First-principles data

Formula & Space group & Case & expt. & Method & Remark & Result \\
\hline
tetragonal AgCuHgGeTe$_{4}$ & I-4, No. 82 & - & - & r2SCAN & - & density ρ 6.51 g/cm3; energy relative to competing phases -1 meV atom⁻¹; total density of states (TDOS) at E$_{F}$ 0.00 per eV per atom \\
Zr2Au3 & P4/nmm & - & - & r2SCAN & the magnetic order is undecided & net magnetic moment μ 0.05 μ_B/atom \\
LaBiSe3 & Pnma & neutral Se vacancy & - & r2SCAN+rVV10 & - & ΔM$_{tot}$ per vacancy 0.00 μB \\
orthorhombic Si$_{2}$Se & Pmmn, No. 59 & - & - & HSE06 & - & theoretical lowest direct bandgap 0.24 eV; theoretical E$_{g}$^SOC 0.23 eV \\
monoclinic Ga$_{3}$SiCN$_{3}$ & Pm, No. 6 & Cr replacing Ga & - & r2SCAN, against HSE06's band edges & - & donor CTL below the CB minimum 1.85 eV; acceptor CTL w.r.t. VBM 3.03 eV; energy separation between the deepest defect level and the nearest band edge 1.85 eV \\
Gd8Ga7BO24 & P-1 & - & - & r2SCAN & the magnetic order is undecided & maximum local magnetic moment 6.87 μB; magnetisation μ$_{0M}$ 0.00 T; lowest energy among non-FM spin configurations, referenced to FM -2 meV per magnetic atom \\
orthorhombic Ti$_{4}$BN$_{2}$ & Cmcm, No. 63 & - & - & PBEsol & - & shear modulus G 143 GPa; tensile modulus 357 GPa \\
monoclinic Ag$_{2}$PdF$_{5}$ & C2/c, No. 15 & - & - & r2SCAN & - & elongation of the crystal's equilibrium form 1.105; flatness of the crystal's equilibrium form 1.12; percentage of total facet area from the dominant form in the equilibrium morphology 48 %; weighted surface energy of the Wulff shape 0.33 J/m²; nanoparticle formation energy (size 5 nm) -1.332 eV per atom \\
Sc3SbSe2 & P-3m1 & - & - & r2SCAN+rVV10 & - & shear modulus G 47 GPa; tensile modulus 118 GPa \\
monoclinic Sc$_{5}$S$_{7}$ & C2/m, No. 12 & - & - & r2SCAN+rVV10 & metallic, and in good metals electrons carry most of the heat & Debye average elastic wave velocity (v$_{m}$) 4.31 km/s; max. P-wave velocity V$_{P}$ over all directions 7.59 km/s; minimum sound velocity over all directions 2.97 km/s; acoustic impedance Z (polycrystal) 22.8 MRayl; amorphous limit of the lattice thermal conductivity at 300 K from the Cahill model 0.98 W/mK \\
orthorhombic CuPtAsSe$_{2}$ (010) & Cmc2$_{1}$, No. 36 & - & - & r2SCAN & - & specific surface energy 0.45 J/m² \\
cubic Ba$_{2}$ZnTeO$_{6}$ (100) & Fm-3m, No. 225 & - & - & PBEsol & - & specific surface energy 1.08 J/m² \\
cubic Hf$_{2}$TaN$_{4}$ & Fd-3m, No. 227 & - & - & r2SCAN & - & density ρ 11.09 g/cm3; energy relative to competing phases 104 meV atom⁻¹; cohesion energy 7.29 eV per atom; total density of states (TDOS) at E$_{F}$ 0.39 per eV per atom \\
Na2PdS2 & Cmc21 & (021) surface & - & r2SCAN+rVV10 & - & specific surface energy 0.55 J/m² \\
orthorhombic CaVO$_{3}$ (120) & - & - & - & PBEsol & - & work function φ 4.07 eV \\
triclinic Gd$_{8}$Al$_{7}$SiO$_{24}$ (1-10) & P-1, No. 2 & - & - & r2SCAN & - & specific surface energy 1.55 J/m² \\
MgCu2-type BaPt$_{2}$ (111) & - & - & - & r2SCAN & - & work function φ 2.42 eV \\
Mg2Ti3O8 & P63mc & - & - & DD-r2SCANH & - & DD-r²SCANH E$_{g}$(min. direct) − E$_{g}$(fundamental) 0.12 eV \\
orthorhombic Y$_{7}$Pt$_{2}$Se$_{2}$ & Imm2, No. 44 & - & - & r2SCAN & - & density ρ 6.90 g/cm3; energy relative to competing phases 18 meV atom⁻¹; cohesion energy 5.39 eV per atom; total density of states (TDOS) at E$_{F}$ 0.72 per eV per atom \\
orthorhombic Mo$_{4}$N$_{3}$ (001) & Imm2, No. 44 & - & - & r2SCAN & - & specific surface energy 2.52 J/m² \\
monoclinic BaCuSiTe$_{3}$ & Pc, No. 7 & neutral Te vacancy, Te-rich growth conditions & - & r2SCAN & - & formation energy 1.74 eV \\
monoclinic TiNb$_{4}$C$_{4}$ (31-2) & C2/m, No. 12 & sites: 1 & - & RPA, on RPBE's structures & - & RPA adsorption energy of H -0.83 eV \\
Ce2O2Se & P-3m1 & - & - & r2SCAN & - & maximum local magnetic moment 0.90 μB; magnetisation μ$_{0M}$ 0.00 T; lowest energy among non-FM spin configurations, referenced to FM -4 meV per magnetic atom \\
orthorhombic Lu$_{3}$TaO$_{7}$ & C222$_{1}$, No. 20 & O vacancy & - & the study of a defect (r2SCAN, against HSE06's band edges) & - & ΔH$_{f}$ of the defect at E$_{F}$ = E$_{VBM}$ + E$_{g}$/2 in its most favorable growth limit -0.93 eV \\
orthorhombic CrWO$_{4}$ (010) & Cmmm, No. 65 & - & - & RPBE & - & E$_{ads}$ of OOH (RPBE) 2.97 eV; ΔE_OH* − ΔE_OOH* calculated with RPBE -2.985 eV \\
FeSi-type ruthenium monosilicide & P2$_{1}$3, No. 198 & - & density 8.25 g/cm³ (FeSi type) & r2SCAN+rVV10 & - & density ρ 8.29 g/cm3; energy relative to competing phases -76 meV atom⁻¹; cohesion energy 6.42 eV per atom \\
orthorhombic Cs$_{2}$ZrAs$_{2}$ & Ibam, No. 72 & - & - & r2SCAN & - & theoretical electronic band gap 0.92 eV \\
Nb2OsB2 & P4/mnc & - & - & PBEsol & - & heat of formation -0.65 eV per atom \\
olivine-type CaMgGeO$_{4}$ & - & - & - & r2SCAN+rVV10 & - & theoretical electronic band gap 4.40 eV \\
rhombohedral BiAlO$_{3}$ & - & neutral O vacancy, O-rich growth conditions & - & r2SCAN & - & formation energy 5.18 eV \\
tetragonal ZnZrN$_{2}$ & I4$_{1}$/amd, No. 141 & - & - & r2SCAN & - & density ρ 6.60 g/cm3; energy relative to competing phases 77 meV atom⁻¹; cohesion energy 5.22 eV per atom \\
orthorhombic CeIrZn$_{2}$ (111) & Cmcm, No. 63 & - & - & r2SCAN & - & specific surface energy 1.35 J/m² \\